{"formula": "Ba4AlSn3", "sg": "#25", "case": "biaxially strained by +3.6% in the (001) plane, cell otherwise fixed", "xc": "PBE", "DOS within ~0.2 eV of E_F [states/eV per atom]": 0.534, "E(ε) − E(0) [meV atom⁻¹]": 19.06, "avg. in-plane stress (+ = tension) [GPa]": 2.069}